Calculated properties

When a regular Ge-Ge bond near the GeO2/Ge(001) interface with an H atom added (in the germanium, 1.1 Å away from interface 1) is calculated with HISS (remark: one site in one model; the passivant doesn't stay bonded at the defect; the defect moves or rebonds away from this site; includes a wider rearrangement of the stack; not checked against measurements), the binding energy (positive if bound) relative to a free H atom (charge 0 before and after) is 2.00 eV, the binding energy (positive if bound) relative to a free H atom (Fermi level at mid-gap of Ge) is 2.20 eV and the binding energy (positive if bound) relative to a free H atom (Fermi level at the CBM of Ge) is 2.66 eV.

When a Si dangling bond (backed by two C and one O) with added H near the interface of SiO2 on 3C-SiC(001) (0.8 Å into the 3C-SiC from interface 1) is calculated with DFT-r2SCAN (remark: one site in one model; a lower structure may be missing; the same calculation in HSE06 missed its lab check), the binding energy (positive if bound) relative to a free H atom (charge 0 before and after) is 3.45 eV, the binding energy (positive if bound) relative to a free H atom (Fermi level at the VBM of 3C-SiC) is 2.16 eV, the binding energy (positive if bound) relative to a free H atom (Fermi level at mid-gap of 3C-SiC) is 3.02 eV and the binding energy (positive if bound) relative to a free H atom (Fermi level at the CBM of 3C-SiC) is 3.45 eV.

When N_Si + H near the Si3N4/Si(001) interface (in the silicon, 2.1 Å away from interface 1) is calculated with DFT-r2SCAN (remark: one site in one model; includes a wider rearrangement of the stack; its depth differs with its charge; not checked against measurements), the binding energy (positive if bound) relative to a free H atom (charge -1 before and after) is 2.94 eV.

When carbon substituting for oxygen together with added hydrogen near the amorphous HfO2/amorphous In3GaZn2O8 interface (in the amorphous In3GaZn2O8, 0.5 Å away from interface 1) is calculated with DFT-HSE06 (remark: one site in one model; includes a wider rearrangement of the stack; not checked against measurements), the binding energy (positive if bound) relative to a free H atom (charge +2 before and after) is 1.48 eV, the binding energy (positive if bound) relative to a free H atom (charge +1 before and after) is 2.99 eV and the binding energy (positive if bound) relative to a free H atom (charge 0 before and after) is 3.27 eV.

When H-decorated O vacancy near the interface of amorphous HfO2 on amorphous SiO2 (in the amorphous SiO2, 1.5 Å away from interface 1) is calculated with DFT-HSE06 (remark: one site in one model; the defect moves or rebonds away from this site; includes a wider rearrangement of the stack; not checked against measurements), the binding energy (positive if bound) relative to a free H atom (Fermi level at the CBM of amorphous HfO2) is 4.37 eV.

We ran DFT-HSE06 on an O vacancy with added H near the interface of amorphous HfO2 on amorphous Al2O3 (5.5 Å into the amorphous HfO2 from interface 1) (remark: one site in one model; includes a wider rearrangement of the stack; not checked against measurements) and found that its binding energy (positive if bound) relative to a free H atom (charge +1 before and after) is 3.64 eV and its binding energy (positive if bound) relative to a free H atom (Fermi level at the CBM of amorphous HfO2) is 2.24 eV.

We ran DFT-r2SCAN on the H-decorated V_N near the interface between Si3N4 and the polar GaN surfaces (1.2 Å deep in a-Si3N4 on Ga-face GaN (0001), interface 1) (remark: one site in one model; not checked against measurements) and found that its binding energy (positive if bound) relative to a free H atom (charge +1 before and after) is 2.21 eV, its binding energy (positive if bound) relative to a free H atom (charge 0 before and after) is 3.02 eV and its binding energy (positive if bound) relative to a free H atom (Fermi level at the CBM of GaN) is 2.97 eV.

When N on Si's site with added H near the interface of SiO2 on Si0.75Ge0.25(001) strained to Si (at a depth of 8.1 Å in the Si0.75Ge0.25 from interface 1) is calculated with DFT-r2SCAN (remark: one site in one model; the passivant doesn't stay bonded at the defect; not checked against measurements), the binding energy (positive if bound) relative to a free H atom (charge 0 before and after) is 2.76 eV, the binding energy (positive if bound) relative to a free H atom (Fermi level at the VBM of Si0.75Ge0.25) is 2.76 eV, the binding energy (positive if bound) relative to a free H atom (Fermi level at mid-gap of Si0.75Ge0.25) is 2.76 eV and the binding energy (positive if bound) relative to a free H atom (Fermi level at the CBM of Si0.75Ge0.25) is 2.49 eV.

When N_Si + H near the HfO2/Si(001) interface (2.1 Å deep in Si, interface 1, top HfO2/Si(001) interface) is calculated with DFT-r2SCAN (remark: one site in one model; its depth differs with its charge; not checked against measurements), the binding energy (positive if bound) relative to a free H atom (charge +1 before and after) is 2.57 eV.

When (V_N + H) near the interface of GaN(0001) with overlying Al2O3 (0.9 Å inside GaN from interface 2, Al2O3/GaN on the (000-1) N face) is calculated with HISS (remark: one site in one model; not checked against measurements), the binding energy (positive if bound) relative to a free H atom (charge 0 before and after) is 2.43 eV.

When nitrogen substituting for oxygen together with added hydrogen near the amorphous SiO2/amorphous InGaZnO4 interface (in the amorphous InGaZnO4, 6.3 Å away from interface 2) is calculated with DFT-HSE06 (remark: one site in one model; includes a wider rearrangement of the stack; an unsure charge correction; not checked against measurements), the binding energy (positive if bound) relative to a free H atom (charge +2 before and after) is 3.77 eV.

When carbon substituting for oxygen together with added hydrogen near the amorphous Al2O3/amorphous InGaZnO4 interface (in the amorphous InGaZnO4, 1.2 Å away from interface 1) is calculated with HISS (remark: one site in one model; includes a wider rearrangement of the stack; an unsure charge correction; its depth differs with its charge; the passivant doesn't stay bonded at the defect; not checked against measurements), the binding energy (positive if bound) relative to a free H atom (charge +6 before and after) is 1.57 eV, the binding energy (positive if bound) relative to a free H atom (Fermi level at the VBM of amorphous InGaZnO4) is 5.52 eV and the binding energy (positive if bound) relative to a free H atom (Fermi level at mid-gap of amorphous InGaZnO4) is 3.74 eV.

When an interfacial In dangling bond backed by two As and one O, with H added, in Al2O3 on In-terminated InAs(001) (in InAs, 0.5 Å from the lower cation-terminated InAs(001)/Al2O3 interface (no. 2)) is calculated with HISS (remark: one site in one model; a nearby site is lower; a lower state of another sort isn't counted; a lower structure may be missing; not checked against measurements), the binding energy (positive if bound) relative to a free H atom (Fermi level at the VBM of InAs) is 1.41 eV, the binding energy (positive if bound) relative to a free H atom (Fermi level at mid-gap of InAs) is 1.69 eV and the binding energy (positive if bound) relative to a free H atom (Fermi level at the CBM of InAs) is 1.96 eV.

We ran DFT-HSE06 on carbon substituting for oxygen together with added hydrogen near the amorphous Al2O3/amorphous InGa3Zn2O8 interface (in the amorphous InGa3Zn2O8, 1.8 Å away from interface 1) (remark: one site in one model; includes a wider rearrangement of the stack; an unsure charge correction; not checked against measurements) and found that its binding energy (positive if bound) relative to a free H atom (charge +2 before and after) is 1.09 eV.

When Si on Ga's site with added H near the interface of amorphous Al2O3 on β-Ga2O3(-201) (2.3 Å deep, β-Ga2O3 side of interface 1) is calculated with HISS (remark: one site in one model; its depth differs with its charge; not checked against measurements), the binding energy (positive if bound) relative to a free H atom (Fermi level at the VBM of β-Ga2O3) is 6.06 eV, the binding energy (positive if bound) relative to a free H atom (Fermi level at mid-gap of β-Ga2O3) is 3.38 eV and the binding energy (positive if bound) relative to a free H atom (Fermi level at the CBM of β-Ga2O3) is 0.71 eV.

When an N vacancy with added H near the interface of HfO2 on GaN(0001) (1.5 Å into the GaN from interface 1, the Ga face, (0001), of GaN against HfO2) is calculated with DFT-HSE06 (remark: one site in one model; the defect moves or rebonds away from this site; includes a wider rearrangement of the stack; not checked against measurements), the binding energy (positive if bound) relative to a free H atom (charge +1 before and after) is 0.43 eV.